Calculated properties

We ran r2SCAN+DMFT at 600 K with no U on the anions on ZnMnCl4 [P21/c, no. 14] (double counting: following, bands: r2scan, kelvin: 600, wavelength: 633) and found that its paramagnetic-phase gap from DMFT optics is 4.0 eV, its R(633 nm) from DMFT is 9 %, its optical absorption coefficient α at λ = 633 nm (DMFT) is 0.0 per μm, its optical absorption edge of the insulator at α = 5 μm⁻¹ from dynamical mean-field theory is 5.3 eV and its solar absorptance α_s of a 200 nm thick film (DMFT) is 0.0 %.
We ran r2SCAN+DMFT at 600 K with no U on the anions on NiAsO3 [P-31m, no. 162] (double counting: following, bands: r2scan, kelvin: 600, wavelength: 633) and found that its paramagnetic-phase gap from DMFT optics is 1.9 eV, its R(633 nm) from DMFT is 14 %, its optical absorption coefficient α at λ = 633 nm (DMFT) is 0.1 per μm, its optical absorption edge of the insulator at α = 5 μm⁻¹ from dynamical mean-field theory is 2.7 eV and its α_sol (200 nm insulator film, DMFT) is 16 %.
When Ba3Fe2WO9 [P63/mmc] (double counting: following, bands: pbesol, kelvin: 600, wavelength: 633) is calculated with PBEsol+DMFT at 600 K with no U on the anions, the paramagnetic-phase gap from DMFT optics is 1.9 eV, the R(633 nm) from DMFT is 17 %, the optical absorption coefficient α at λ = 633 nm (DMFT) is 0.8 per μm, the optical absorption edge of the insulator at α = 5 μm⁻¹ from dynamical mean-field theory is 3.6 eV and the α_sol (200 nm insulator film, DMFT) is 11 %.
When Ca2VO3 [Immm, no. 71] (double counting: following, bands: r2scan, kelvin: 600, wavelength: 633) is calculated with r2SCAN+DMFT at 600 K with no U on the anions, the paramagnetic-phase gap from DMFT optics is 2.4 eV, the R(633 nm) from DMFT is 12 %, the optical absorption coefficient α at λ = 633 nm (DMFT) is 0.0 per μm, the optical absorption edge of the insulator at α = 5 μm⁻¹ from dynamical mean-field theory is 3.3 eV and the solar absorptance α_s of a 200 nm thick film (DMFT) is 5.1 %.
When Ba2Mn2O5 [Cmcm, no. 63] (double counting: following, bands: pbesol, kelvin: 600, wavelength: 633) is calculated with PBEsol+DMFT at 600 K with no U on the anions (remark: as a metal, which may be false), the paramagnetic-phase gap from DMFT optics is 0.0 eV, the R(633 nm) from DMFT is 18 %, the optical absorption coefficient α at λ = 633 nm (DMFT) is 11.3 per μm, the ratio of DMFT to DFT optical spectral weight up to 0.5 eV is 7 %, the solar absorptivity of the planar metal surface from dynamical mean-field theory is 80 % and the visible light transmittance of a 10 nm metal film (DMFT) is 74 %.
We ran r2SCAN+DMFT at 600 K with no U on the anions on MgNi4O8 [R3m, no. 160] (double counting: following, bands: r2scan, kelvin: 600, wavelength: 633) (remark: as a metal, which may be false) and found that its paramagnetic-phase gap from DMFT optics is 0.0 eV, its R(633 nm) from DMFT is 34 %, its optical absorption coefficient α at λ = 633 nm (DMFT) is 17.6 per μm, its ratio of DMFT to DFT optical spectral weight up to 0.5 eV is 29 %, its solar absorptivity of the planar metal surface from dynamical mean-field theory is 70 % and its visible light transmittance of a 10 nm metal film (DMFT) is 41 %.